DFT results

Task: estimate the r2SCAN result for AgTaTe3 [Cmcm].
Answer: density 8.503 g/cc, average nearest-neighbour interatomic distance 2.811 Å, unit-cell edge length a 3.792 Å, unit-cell edge length b 15.56 Å, length of lattice vector c 8.891 Å and avg. 1NN shell distance (Te site) 3.178 Å

Task: estimate the r2SCAN result for Lu2 N1 Sn1 [#166].
Answer: density 10.56 g/cc, average nearest-neighbour interatomic distance 2.552 Å, unit-cell edge length a 3.442 Å, length of lattice vector c 22.19 Å and ⟨dNN⟩ (Lu site, 3-fold coordination) 2.356 Å

Q: What does r2SCAN give for Ir1 Mo1 Ta2 [#123]?
A: The density is 16.48 g/cc, the average nearest-neighbour interatomic distance is 2.766 Å, the unit-cell edge length a is 3.233 Å, the length of lattice vector c is 6.269 Å and the ⟨dNN⟩ (Ir site, 8-fold coordination) is 2.783 Å.

Task: estimate the r2SCAN result for Sc2Hf2O5Se2 [I4/mmm].
Answer: density 6.447 g/cc, average nearest-neighbour interatomic distance 2.229 Å, unit-cell edge length a 3.845 Å, length of lattice vector c 23.86 Å and ⟨dNN⟩ (Sc site, 4-fold coordination) 2.399 Å

Task: estimate the r2SCAN result for Au1 Hf1 In1 [#216] (ε_biax = -1% in the (001) plane).
Answer: density 12.41 g/cc, average nearest-neighbour interatomic distance 2.772 Å, minimum first-shell distance around Au 2.772 Å, longest center-to-vertex distance in the Au coordination polyhedron 2.772 Å and lattice strain Δd/d0 of the (001) planes 1.053 %

Task: estimate the r2SCAN result for Au1 In1 Sn1 [#216].
Answer: density 9.792 g/cc, average nearest-neighbour interatomic distance 2.873 Å, unit-cell edge length a 6.634 Å and ⟨dNN⟩ (Au site, 8-fold coordination) 2.873 Å

Q: What does r2SCAN give for Sc5Co4Pt [P4/mmm]?
A: The density is 6.817 g/cc, the average nearest-neighbour interatomic distance is 2.723 Å, the unit-cell edge length a is 3.181 Å, the length of lattice vector c is 15.78 Å and the ⟨dNN⟩ (Pt site, 8-fold coordination) is 2.817 Å.

Q: What does r2SCAN give for O1 P1 Rh1 Y1 [#129]?
A: The density is 6.377 g/cc, the average nearest-neighbour interatomic distance is 2.290 Å, the unit-cell edge length a is 3.931 Å, the length of lattice vector c is 8.049 Å and the ⟨dNN⟩ (Rh site, 4-fold coordination) is 2.337 Å.

Q: What does r2SCAN give for Mg4 S2 Se1 Te1 [#12]?
A: The density is 3.731 g/cc, the average nearest-neighbour interatomic distance is 2.649 Å, the unit-cell edge length a is 12.82 Å, the unit-cell edge length b is 3.863 Å, the length of lattice vector c is 6.718 Å and the ∠(a, c) of the conventional cell is 100.0 deg.

Q: What does r2SCAN give for Cu1 La1 Si2 [#166]?
A: The density is 5.669 g/cc, the average nearest-neighbour interatomic distance is 2.586 Å, the unit-cell edge length a is 4.030 Å, the length of lattice vector c is 16.16 Å and the ⟨dNN⟩ (Cu site, 6-fold coordination) is 2.416 Å.

Q: What does r2SCAN give for V5Mo2 [R-3m]?
A: The density is 7.637 g/cc, the average nearest-neighbour interatomic distance is 2.537 Å, the unit-cell edge length a is 4.313 Å, the length of lattice vector c is 18.09 Å and the avg. 1NN shell distance (V site) is 2.747 Å.

Task: estimate the r2SCAN result for As4 Ga1 In5 Sb2 [#21].
Answer: density 5.550 g/cc, average nearest-neighbour interatomic distance 2.620 Å, unit-cell edge length a 6.185 Å, unit-cell edge length b 18.55 Å, length of lattice vector c 6.190 Å and average distance from As to its 4 nearest neighbors 2.628 Å